Simulation summary

formula	space group	system	method	remark	result
Zn2Sc3AlO8	R-3m	-	revTPSS	-	hole mass (harmonic mean over directions) 0.943 m_e
U<sub>4</sub>Te<sub>3</sub>O<sub>4</sub>	I4/mmm, No. 139	+3% uniaxial strain along [001]	DFT (PBEsol)	-	volume 19 Å³/atom
Hf<sub>2</sub>N<sub>2</sub>Se	P6<sub>3</sub>/mmc, No. 194	-0.8% biaxial strain in the (0001) plane	mBJ	-	electron effective mass 0.44 m_e
CO<sub>2</sub>	C2/m, No. 12	-	ωB97X	-	calculated band gap 13.8 eV
SiBi3O7	C2221	-	r2SCAN meta-GGA	-	density 8.774 g/cm³; mean distance to the nearest neighbour 2.022 Å; lattice constant a 7.621 Å; lattice constant b 10.38 Å; lattice constant c 7.337 Å; mean distance from the Si site to its 6 nearest neighbours 1.846 Å
Rb2TlAs	Amm2	-	SevenNet-0 (machine-learned potential)	-	volume 42 Å³/atom
C4H11NO2S	Pmn21	+3.38% shear strain between [100] and [001]	HISS	-	calculated band gap 8.6 eV
CSe2	Pa-3	at 2 GPa	PET-MAD-S 1.6+D3(BJ) (machine-learned potential)	-	enthalpy relative to the P42/mnm structure -17.38 meV/atom
CCl3F3Ge	C2/m	+1% uniaxial strain along [100]	HSE06+D3	-	calculated smallest direct gap 6.479 eV
2H-LiTaSe<sub>2</sub>	-	-	DFT (PBEsol)	-	volume 18 Å³/atom
Zr<sub>3</sub>Ru<sub>2</sub>Pt	P4/mmm, No. 123	-	r2SCAN meta-GGA	-	density 10.44 g/cm³; mean distance to the nearest neighbour 2.836 Å; lattice constant a 3.249 Å; lattice constant c 10.11 Å; mean distance from the Zr site to its 14 nearest neighbours 3.038 Å
Y<sub>2</sub>ScGaN<sub>4</sub>	Fmmm, No. 69	-	MACE-MPA-0 (machine-learned potential)	-	volume 13 Å³/atom
Hg<sub>3</sub>BeS<sub>2</sub>Se<sub>2</sub>	Cmm2, No. 35	-	DFT (PBEsol)	-	formation energy -0.4 eV/atom
TaNi<sub>6</sub>Ge	P4/mmm, No. 123	-	LAK	doubtful: it includes the strain energy of another functional's geometry	formation energy -0.2 eV/atom
CuGaSiTe4	I-4	-	PBEsol+D3(BJ)	-	volume 28 Å³/atom
C5H5NTe3	P-1	+2.4% biaxial strain in the (001) plane, other dimensions held	rVV10	doubtful: the cell isn't fully relaxed	energy relative to the unstrained cell 1.409 meV/atom; mean in-plane stress, positive in tension 0.357 GPa